DFT results

Task: estimate the DFT-PBEsol result for Cu₇In (space group Fm3̄m).
Answer: electronic DOS in a window of about ±0.2 eV centered on the Fermi energy 0.243 states/eV per atom